[r²SCAN] intermetallic Sc3Au2Hg3 (P-62m), gold-197 Mössbauer spectra: QS(Au) = 1.10 mm/s, electric field gradient (EFG) V_zz at gold nuclei = 10.4 ×10²¹ V/m², asymmetry parameter η of the Au EFG tensor = 0.00
[r²SCAN+U] BiW4O12 (Fmmm): E_form = -2.0 eV/atom
[r²SCAN+rVV10] C12H9AuCl3N3 (P-1): electric field gradient (EFG) V_zz at gold nuclei = -17.6 ×10²¹ V/m², asymmetry parameter η of the Au EFG tensor = 0.05, size of the Au NMR quadrupolar coupling C_Q = 232 MHz, highest Au NQR frequency = 116 MHz
[r²SCAN + spin-orbit coupling] intermetallic LaCo5Ga7 (Imm2): anisotropy constant K = 0.25 MJ/m³, magnetocrystalline energy = 0.059 meV per magnetic atom, anisotropy field = 1.3 T, hardness parameter κ = 1.20, theoretical maximum energy product = 43 kJ/m³
[r²SCAN + spin-orbit coupling] intermetallic HfTiMnFe (P4mm): Hf orbital magnetic moment (spin quantization axis along c) = -0.086 μB, Ti orbital magnetic moment (spin quantization axis along c) = -0.014 μB, Fe orbital magnetic moment (spin quantization axis along c) = 0.033 μB, orbital moment of Ti for a-axis magnetisation = -0.024 μB
[r²SCAN + spin-orbit coupling] barium manganese bismuth oxide (Ba2Mn2Bi2O) (P6_3/mmc): Mn orbital magnetic moment (spin quantization axis along c) = 0.055 μB, Mn orbital moment for magnetization along [120] = 0.029 μB
[r²SCAN] NbFeP2 (Pnma): spin-wave exchange stiffness D = 353 meV Å², A_exch = 4.6 pJ/m
[r²SCAN+rVV10 with HSE06 band edges] Sr3ScP3 (P21/c), Mn on Sc's site, in the growth that favours it most (remark: further charges may be stable): defect formation energy E^f for a mid-gap Fermi level = 0.62 eV
[r²SCAN with HSE06 band edges] Ba3V2O8 (R-3m), V vacancy: no. of unpaired e⁻ (charge 0) = 1, no. of unpaired e⁻ (charge -2) = 1
[r²SCAN + spin-orbit coupling] intermetallic Sc2Mg3Co2 (Cmmm): anisotropy constant K = 0.11 MJ/m³, magnetocrystalline energy = 0.047 meV per magnetic atom
[r²SCAN] intermetallic CaMg6Ga (Amm2): Bader partial charge averaged over Mg sites = 0.23 e
[r²SCAN+U] RbEuPS4 (P2_1/m): T_C = 1.1 K, molecular-field ordering temperature = 3.1 K, Curie–Weiss temperature = 3.1 K, spin-wave bandwidth = 0.47 meV, spin-wave exchange stiffness D = 0.28 meV Å², A_exch = 0.00 pJ/m